Calculated properties

According to r2SCAN+rVV10, the reconstructed hydroxylated (0001) surface of hexagonal La$_{2}$O$_{3}$, carrying OH groups, following adsorption of 5.0 HF per nm² (surface area of 1.20 nm² per cell) (remark: a rebuilt layer, which a real surface needn't reach) has a mean Bader charge before the modification (surface O bonded to 1 H of the added atoms) of -1.39 e, a mean Bader charge after the modification (surface O bonded to 1 H of the added atoms) of -1.36 e, a mean length of the intact back bonds to La before the modification (surface O bonded to 1 H of the added atoms) of 2.580 Å and a mean length of the intact back bonds to La after the modification (surface O bonded to 1 H of the added atoms) of 2.731 Å.

At the r2SCAN+rVV10 level, initially clean AlN(10$\bar{1}$0) with 6.5 nm⁻² of N replaced, each by 3 F (surface area of 0.93 nm² per cell) (remark: a rebuilt layer, which a real surface needn't reach) shows a mean Bader charge before the modification (surface Al bonded to 1 F of the added atoms) of 2.49 e, a mean Bader charge after the modification (surface Al bonded to 1 F of the added atoms) of 2.52 e, a mean length of the intact back bonds to N before the modification (surface Al bonded to 1 F of the added atoms) of 1.868 Å and a mean length of the intact back bonds to N after the modification (surface Al bonded to 1 F of the added atoms) of 1.854 Å.

At the r2SCAN+rVV10 level, a rearranged form of amorphous Si3N4 with NH2 and NH, after adsorbing 3.4 HF per nm² (1.16 nm² cell) (remark: a rebuilt layer, which a real surface needn't reach; one patch of a glass that a learned potential made) shows a mean Bader charge before the modification (surface Si bonded to 1 F of the added atoms) of 3.21 e, a mean Bader charge after the modification (surface Si bonded to 1 F of the added atoms) of 3.26 e, a mean length of the intact back bonds to N before the modification (surface Si bonded to 1 F of the added atoms) of 1.713 Å and a mean length of the intact back bonds to N after the modification (surface Si bonded to 1 F of the added atoms) of 1.721 Å.

According to r2SCAN+rVV10, the initially bare bixbyite In$_{2}$O$_{3}$(111) surface at hydrogen coverage of 10.1 atoms nm⁻² (surface area of 1.78 nm² per cell) (remark: a rebuilt layer, which a real surface needn't reach; electrons probably enter the slab's conduction band, so it's sensitive to the cell and method) has a mean Bader charge before the modification (lifted surface O bonded to 2 H of the added atoms) of -1.26 e and a mean Bader charge after the modification (lifted surface O bonded to 2 H of the added atoms) of -1.23 e.